Within PET-MAD-S 1.6 (machine-learned potential), Ga3AlP2Sb2 in P3m1 is found to have a mean atomic volume of 24.5 Å³/atom.